Crystal; Space group; Theory; Remark; Mean electron mass [electron masses]
Al2GeSe; I-42d; MS1; -; 0.35
C14H12Ag2F6N4O4; #2; DFT (LDA); doubtful; 4.30